| compound | system | functional | remark | Si 2p3/2 binding energy (referenced to the vacuum level of the adsorbate-free surface, calibrated to one measured line) [eV] | Si 2p3/2 CLS relative to the substrate component [eV] |
|---|---|---|---|---|---|
| amorphous SiO2 with 4.1 Si-CH3 per nm² | Si atom (in a molecule with no bond to the surface; bonded to 3 O and C) of intact adsorbed Si(nPr)(OMe)3, coverage 0.69 per nm² | HSE06 ΔSCF on r2SCAN+rVV10 geometries | its lab check passed, but had no case like this; one small patch, and a learned potential made the glass | 106.47 | -1.63 |
| unpassivated silicon (100) in the p(2×2) tilted-dimer structure | surface Si atom (bonded to 3 Si, and to N of the adsorbate; 0.4 Å below the adsorbate-free surface's top heavy atom) beside intact adsorbed HNEt2, at a coverage of 0.85/nm² | HSE06 ΔSCF on r2SCAN+rVV10 geometries | - | 105.01 | 0.72 |